Calculated properties

a-SiO2 (4.1 OH/nm²), band of the scissor of CH2 bonded to C and Si (one mode per cell) at the reacting site after the step O-H* + O-Si(nPr)Cl2* → (O)2Si(nPr)Cl* + HCl (earlier: Si(nPr)Cl3 binds at O-H and loses Cl as HCl), slab model with a cell area of 1.5 nm² | rev-vdW-DF2 (remark: such values missed their lab check in r2SCAN+rVV10; one small patch, and a learned potential made the glass; the product may have lower forms) | wave number (harmonic) 1384 cm^-1
otherwise H-passivated (110) surface of Si, band of the antisymmetric Ge-H stretch of GeH3 bonded to Si (one mode per cell) at the reacting site after the step Ge2H6(g) → GeH3* + GeH3* (at two bonded surface atoms (bare Si and bare Ge)), slab model with a cell area of 1.3 nm² | GGA-PBEsol (remark: the product may have lower forms) | wave number (harmonic) 2067 cm^-1
ZnO (zinc oxide), magnesium dopant on a zinc site next to an aluminum dopant on a zinc site, charge +1, Cs symmetry, local vibrational mode: the highest of 9 | PBEsol at r²SCAN's lattice (remark: its lab check passed, but had no case like this) | wave number within the harmonic approximation 674 cm^-1
bare molybdenum (110) substrate, band of the scissor of CH2 bonded to C and three Mo (one mode per cell) at the reacting site after the step Et* → CH2=CH2* + H* (earlier: Et is adsorbed alone), slab model with a cell area of 1.1 nm² | r²SCAN+rVV10 (remark: such values missed their lab check in r2SCAN+rVV10; the product may have lower forms) | wave number (harmonic) 1430 cm^-1
aminated monoclinic HfO2(001) bearing 3.8 μ-NH2 and 3.8 μ-OH per nm², band of the N-H stretch of NH bonded to three Hf (one mode per cell) at the reacting site after the step N-H* + HfCl4 → N-HfCl3* + HCl, slab model with a cell area of 1.1 nm² | r²SCAN+rVV10 (remark: such values missed their lab check in r2SCAN+rVV10; the product may have lower forms) | wave number (harmonic) 3502 cm^-1 | anharmonic frequency (Morse estimate) 3344 cm^-1 | harmonic frequency ω of the deuterated analog (D for H) 2559 cm^-1
4H-silicon carbide [P6_3mc], scandium dopant on a silicon site next to a boron dopant on a silicon site, 4H polytype, charge -1, Cs symmetry, local vibrational mode: the 2nd highest of 4, mostly of atoms other than the defect's B, in a phonon gap | PBEsol at r²SCAN's lattice (remark: its lab check passed, but had no case like this) | wave number within the harmonic approximation 685 cm^-1
amorphous Si3N4 with surface NH2 (4.3 nm⁻²) and NH (4.3 nm⁻²), band of the N-H stretch of hydrogen-bonded NH bonded to two Si (one mode per cell) at the reacting site before the step N-H* + Hf(NMe2)4 → N-Hf(NMe2)3* + HNMe2, slab model with a cell area of 1.2 nm² | rev-vdW-DF2 (remark: such values missed their lab check in r2SCAN+rVV10; one small patch, and a learned potential made the glass) | wave number (harmonic) 3315 cm^-1
corundum (alumina), nitrogen dopant on an oxygen site next to a gallium dopant on an aluminum site, charge +3, C1 symmetry, local vibrational mode: the only one | HSE06 at r²SCAN's lattice (remark: its lab check passed, but had no case like this; may lie within the host's longitudinal optical band) | wave number within the harmonic approximation 965 cm^-1
AlN (aluminum nitride), carbon dopant on a nitrogen site next to a carbon dopant on a nitrogen site, charge +4, Cs symmetry, local vibrational mode: the only one, mainly a stretch of C-C | RPBE at r²SCAN's lattice | wave number within the harmonic approximation 1727 cm^-1